First-principles data

Sc3Co3GaGe2 (space group P-62m), double counting: fixed, kelvin: 600 by PBEsol+DMFT at 600 K with a fixed double counting, paramagnetic => paramagnet's gap by DMFT 0.0 eV, mass enhancement by DMFT 1.60, electronic heat capacity coefficient γ by DMFT, per formula unit 22.3 mJ/(mol K²), paramagnet's largest lasting local moment along one axis by DMFT 0.40 μB, largest instantaneous local moment along one axis by DMFT 1.51 μB
CaLuCo2C2 (space group P-4m2), double counting: fixed, bands: pbesol, kelvin: 600 by PBEsol+DMFT at 600 K with a fixed double counting, paramagnetic => paramagnet's gap by DMFT 0.0 eV, mass enhancement by DMFT 2.71, electronic heat capacity coefficient γ by DMFT, per formula unit 43.8 mJ/(mol K²), paramagnet's largest lasting local moment along one axis by DMFT 0.79 μB, largest instantaneous local moment along one axis by DMFT 1.55 μB
NbNiC (space group P4/mmm), double counting: fixed, bands: pbesol, kelvin: 600 by PBEsol+DMFT at 600 K with a fixed double counting, paramagnetic => paramagnet's gap by DMFT 0.0 eV, mass enhancement by DMFT 1.61, electronic heat capacity coefficient γ by DMFT, per formula unit 6.3 mJ/(mol K²), paramagnet's largest lasting local moment along one axis by DMFT 0.46 μB, largest instantaneous local moment along one axis by DMFT 1.67 μB
Ti2VO6 (space group P21), double counting: following, kelvin: 600 by PBEsol+DMFT at 600 K, paramagnetic => paramagnet's gap by DMFT 0.4 eV, paramagnet's largest lasting local moment along one axis by DMFT 0.96 μB, largest instantaneous local moment along one axis by DMFT 1.54 μB